DFT results

compound	space group	system	method	remark	result
CdCl2-type cobalt chloride	-	free-standing 2D crystal, 3 layers	hybrid DFT (HSE06)	doubtful: the differences between the cells may be largely numerical noise or rounding	EA 4.0 eV
monoclinic zinc germanium nitride	P2_1/c	(010) face, 6.4 Å film	DFT-PBEsol	-	EA 4.3 eV
monoclinic FeCoNa2F6	C2/m	(110) face, 8.9 Å film	DFT-PBE	-	largest on-site spin moment 3.443 Bohr magnetons
orthorhombic ordered Sn0.375Ge0.375Si0.25	Fmm2	-	DFT (r2SCAN)	-	ΔHf 0.1 eV atom⁻¹
Cs2IBr	P4/mmm	-	PBE+D4	-	V/N 54 A^3/atom
wurtzite aluminum arsenide	-	(10-10) face, 10.5 Å film	PET-MAD-S 1.6 (machine-learned potential)	-	surface energy σ 0.7 J/m²
monoclinic Zn2Cd3Se4Te	Cm	-	PBE+D3	-	hole effective mass (harmonic mean over directions) 0.175 mₑ
monoclinic ZrHf2Se3Te3	Cm	free-standing 2D crystal, 1 layer	PBE+D3(BJ)	-	density of states N(E) averaged over approximately EF ± 0.2 eV 0.184 states/eV per atom